Computed values

Formula	Symmetry	Case	Method	Remark	⁴⁷Ti anisotropic hyperfine coupling b (A∥ = a + 2b) [MHz]
rutile (TiO2)	-	W_Ti, charge 0, spin 1, about Cs symmetry, nucleus: Ti with 6 O at 1.93 to 2.00 Å, 3.56 Å from the atom with the most spin	DD-PBE0 on HSE06 geometries	hardly checked against measurements for such a metal; the orbital term is left out, and may be large	-0.04
m-ZrO2	-	Ti_Zr–F_O center, charge 0, spin 1/2, on the O site with 3 Zr at a mean 2.09 Å, about C1 symmetry, nucleus: Ti with 6 O at 2.03 to 2.27 Å and 1 F at 2.14 Å, part of the defect and with the most spin	r2SCAN on HSE06 geometries	transition-metal guests' couplings missed their lab check; the orbital term is left out, and may be large; in a test radical the isotropic part was over 25% off the all-electron value	16.1
HfO2	Pca2_1, no. 29	Ti_Hf, charge +2, spin 1, about C1 symmetry, nucleus: Ti with 7 O at 1.91 to 2.25 Å, part of the defect, 2.25 Å from the atom with the most spin	HSE06	transition-metal guests' couplings missed their lab check; a lower, rearranged state exists; the electron may be partly the host's own; the orbital term is left out, and may be large	0.11
AlN	-	Y_Al–Ti_Al center, charge -1, spin 1, about Cs symmetry, nucleus: Ti with 5 N at 2.04 to 2.69 Å, part of the defect and with the most spin	DD-PBE0 on HSE06 geometries	transition-metal guests' couplings missed their lab check; the orbital term is left out, and may be large	-5.41